Calculated properties

VMoW₂O₈ (#35) by PBEsol+DMFT (remark: doubtful: the result may owe much to the strain of another method's geometry) → largest lasting moment of a d shell in the paramagnet 0.772 μB, largest instantaneous moment of a d shell 1.747 μB
CuAg₇ (110) surface (#123), t_film = 8.1 Å by r2SCAN meta-GGA → mean distance to the nearest neighbour 2.761 Å, distance between the film's outermost nuclei 6.106 Å, shortest distance between two atoms 2.551 Å